Computed values

crystal & case & functional & remark & result \\
\hline
surface reaction SiCl4* → SiCl3* + Cl* over NiSi(111) (Ni/Si termination) at a Me-amd coverage of 1.9 per nm² & 1.54 nm² cell, Me-amd: N,N'-dimethylacetamidinate & harmonic transition-state theory on r²SCAN+rVV10//rev-vdW-DF2 & the same calculation in rev-vdW-DF2 missed its lab check on clean surfaces' barriers; the search may have missed a lower arrangement of the layer; the saddle is mainly another motion than the bond's breaking; may be too fast, as any rise to the separated fragments isn't counted & log10 of the rate constant of the forward reaction in s⁻¹ at 200 °C 4.3; log10 of the rate constant of the forward reaction in s⁻¹ at 300 °C 5.8; log10 of the rate constant of the forward reaction in s⁻¹ at 400 °C 6.8; log₁₀ of the reaction probability per gas-surface collision at 300 °C, without blocking by the layer -5.5 \\
reaction Al(iPr-amd)(C2H5)* → Al(C2H5)* + iPr-amd* on Al/Cu-terminated θ-CuAl2(101) & iPr-amd: N,N'-diisopropylacetamidinate & harmonic transition-state theory on optB88-vdW//rev-vdW-DF2 & the same calculation in rev-vdW-DF2 missed its lab check on barriers; a much lower path may exist; DFT didn't follow the whole path & log10 of the rate constant of the forward reaction in s⁻¹ at 200 °C -0.4; log10 of the rate constant of the forward reaction in s⁻¹ at 300 °C 1.8; log10 of the rate constant of the forward reaction in s⁻¹ at 400 °C 3.4; log10 kb (s⁻¹ per site, unit coverages) at 300 °C 4.9 \\
Ru(CH2CHCHCH2)(CO)3* → Ru(CH2CHCHCH2)(CO)2* + CO* on CH2CHCHCH2-precovered Ru(0001) (1.9 CH2CHCHCH2/nm²) & 1.59 nm² cell & harmonic transition-state theory on rev-vdW-DF2 & this method missed its lab check on clean surfaces' barriers; a ligand is bound by another atom than usual; may be too fast, as any rise to the separated fragments isn't counted & log10 of the rate constant of the forward reaction in s⁻¹ at 200 °C 7.9; log10 of the rate constant of the forward reaction in s⁻¹ at 300 °C 8.8; log10 of the rate constant of the forward reaction in s⁻¹ at 400 °C 9.5 \\
dissociation of adsorbed MoOCl3 into adsorbed MoOCl2 and Cl on C2H5-precovered Mo(110) (3.6 C2H5 per nm²) & 1.12 nm² cell & harmonic transition-state theory on r²SCAN+rVV10//rev-vdW-DF2 & the same calculation in rev-vdW-DF2 missed its lab check on clean surfaces' barriers; it may split as it lands; the layer rearranges into a higher form than its reference, and a lower one may exist; may be too fast, as any rise to the separated fragments isn't counted; further bonds break past the saddle & log10 of the rate constant of the forward reaction in s⁻¹ at 200 °C 10.0; log10 of the rate constant of the forward reaction in s⁻¹ at 300 °C 10.4; log10 of the rate constant of the forward reaction in s⁻¹ at 400 °C 10.7 \\
splitting of chemisorbed CH3C(CH3)CH3 into adsorbed CH3C(CH2)CH3 and a hydrogen adatom on Al-terminated NiAl(100) & - & harmonic transition-state theory on RPBE//rev-vdW-DF2 & - & log10 of the rate constant of the forward reaction in s⁻¹ at 200 °C 1.4; log10 of the rate constant of the forward reaction in s⁻¹ at 300 °C 3.3; log10 of the rate constant of the forward reaction in s⁻¹ at 400 °C 4.7; log10 kb (s⁻¹ per site, unit coverages) at 300 °C -0.5 \\
the reaction Ir(cyclo[CCHCHCHCH])(cod)* → Ir(cod)* + cyclo[CCHCHCHCH]* on Ir(100) & cod: 1,5-cyclooctadiene & harmonic transition-state theory on r²SCAN+rVV10//rev-vdW-DF2 & the same calculation in rev-vdW-DF2 missed its lab check on barriers; an adsorbate's ring lies on the surface, and has nearly left its metal; only an estimate, as no saddle converged & log10 of the rate constant of the forward reaction in s⁻¹ at 200 °C 8.7; log10 of the rate constant of the forward reaction in s⁻¹ at 300 °C 9.4; log10 of the rate constant of the forward reaction in s⁻¹ at 400 °C 9.9 \\
reaction ZrCp2Cl2* + Al(CH3)3* → ZrCp2Cl* + Al(CH3)3Cl* on Al-terminated D023-ZrAl3(110) & - & harmonic transition-state theory on RPBE//rev-vdW-DF2 & the path may rise further; only an estimate, as no saddle converged & log10 k_fwd (s⁻¹ per site, unit coverages) at 200 °C 5.1; log10 k_fwd (s⁻¹ per site, unit coverages) at 300 °C 6.6; log10 k_fwd (s⁻¹ per site, unit coverages) at 400 °C 7.7; log10 kb (s⁻¹ per site, unit coverages) at 300 °C 6.5 \\
the reaction Rh(CH2CHCH2)3* → Rh(CH2CHCH2)2* + CH2CHCH2* on Rh(100) & - & harmonic transition-state theory on RPBE//rev-vdW-DF2 & a bond is so stretched that an adsorbate may be little more than its pieces; the path may not begin at the reactant's pose; it probably has a faster way to split; the saddle is mainly another motion than the bond's breaking & log10 of the rate constant of the forward reaction in s⁻¹ at 200 °C 11.9; log10 of the rate constant of the forward reaction in s⁻¹ at 300 °C 12.0; log10 of the rate constant of the forward reaction in s⁻¹ at 400 °C 12.1 \\
the reaction cyclo[CH(SiH)CHCHCHCH]* → (Cp)* + SiH* on Si/Ti-terminated C54-TiSi2(131) (axes a < b < c) & - & harmonic transition-state theory on optB88-vdW//rev-vdW-DF2 & the same calculation in rev-vdW-DF2 missed its lab check on barriers & log10 of the rate constant of the forward reaction in s⁻¹ at 200 °C 10.5; log10 of the rate constant of the forward reaction in s⁻¹ at 300 °C 10.7; log10 of the rate constant of the forward reaction in s⁻¹ at 400 °C 10.9; log10 kb (s⁻¹ per site, unit coverages) at 300 °C 1.7 \\
splitting of chemisorbed SiF3I into adsorbed SiF2I and a fluorine adatom on Si-terminated Mo5Si3(110) & - & harmonic transition-state theory on RPBE//rev-vdW-DF2 & the saddle is mainly another motion than the bond's breaking; the reactant is unbound in this method, so this means little & log10 of the rate constant of the forward reaction in s⁻¹ at 200 °C 1.0; log10 of the rate constant of the forward reaction in s⁻¹ at 300 °C 3.0; log10 of the rate constant of the forward reaction in s⁻¹ at 400 °C 4.3 \\
c-C5H5(a) + O(a) → c-[CCHCHCHCH](a) + OH(a) on Pt(111) & - & harmonic transition-state theory on rev-vdW-DF2 & this method missed its lab check on barriers & log10 k_fwd (s⁻¹ per site, unit coverages) at 200 °C -2.9; log10 k_fwd (s⁻¹ per site, unit coverages) at 300 °C -0.1; log10 k_fwd (s⁻¹ per site, unit coverages) at 400 °C 1.9; log10 kb (s⁻¹ per site, unit coverages) at 300 °C 6.3 \\
surface reaction NiHCl* + H* → NiCl* + H2* on the Al-terminated Ni2Al3(10-11) surface & - & harmonic transition-state theory on r²SCAN+rVV10//rev-vdW-DF2 & the same calculation in rev-vdW-DF2 missed its lab check on barriers; the saddle is only one stage's, and another may be higher; DFT didn't follow the whole path & log10 k_fwd (s⁻¹ per site, unit coverages) at 200 °C 5.2; log10 k_fwd (s⁻¹ per site, unit coverages) at 300 °C 6.7; log10 k_fwd (s⁻¹ per site, unit coverages) at 400 °C 7.7; log10 kb (s⁻¹ per site, unit coverages) at 300 °C 11.8 \\
reaction Al(C2H5)3* → Al(C2H5)2* + C2H5* on Al-terminated RuAl(100) precovered with 1.9 chd per nm² & 1.61 nm² cell, chd: 1,3-cyclohexadiene & harmonic transition-state theory on rev-vdW-DF2 & this method missed its lab check on clean surfaces' barriers; the barrier may be too high, as the path starts above the reactants' lowest state; may be too fast, as any rise to the separated fragments isn't counted & log10 of the rate constant of the forward reaction in s⁻¹ at 200 °C 3.5; log10 of the rate constant of the forward reaction in s⁻¹ at 300 °C 5.3; log10 of the rate constant of the forward reaction in s⁻¹ at 400 °C 6.6; log₁₀ of the reaction probability per gas-surface collision at 300 °C, without blocking by the layer -0.6 \\
reaction Cu(Cp)* + O* → Cu(cyclo[CCHCHCHCH])* + OH* on Cu(111) & - & harmonic transition-state theory on optB88-vdW//rev-vdW-DF2 & the same calculation in rev-vdW-DF2 missed its lab check on barriers & log10 k_fwd (s⁻¹ per site, unit coverages) at 200 °C 2.8; log10 k_fwd (s⁻¹ per site, unit coverages) at 300 °C 4.5; log10 k_fwd (s⁻¹ per site, unit coverages) at 400 °C 5.7 \\
reaction NH* + O* → OH* + N* on Hf/N-terminated HfN(100) & - & harmonic transition-state theory on RPBE//rev-vdW-DF2 & - & log10 k_fwd (s⁻¹ per site, unit coverages) at 200 °C -1.0; log10 k_fwd (s⁻¹ per site, unit coverages) at 300 °C 1.3; log10 k_fwd (s⁻¹ per site, unit coverages) at 400 °C 2.8; log10 kb (s⁻¹ per site, unit coverages) at 300 °C 10.4 \\
splitting of surface-bound Si2H6 into adsorbed SiH3SiH2 and one hydrogen adatom on the silicon-terminated (112) face of tetragonal WSi2 precovered with 16.9 fluorine atoms per square nanometer & 1.24 nm² cell & harmonic transition-state theory on RPBE//rev-vdW-DF2 & the surface itself rearranges; the layer rearranges into a lower form than its reference; the layer has a lower arrangement that the search missed; counts from the reactant's rearranged layer; the top may be too high, as its layer is in a higher form than the reactant's; may include a further rebuilding of the surface; the reactant is unbound in this method, so this means little & log10 of the rate constant of the forward reaction in s⁻¹ at 200 °C -11.5; log10 of the rate constant of the forward reaction in s⁻¹ at 300 °C -7.5; log10 of the rate constant of the forward reaction in s⁻¹ at 400 °C -4.6 \\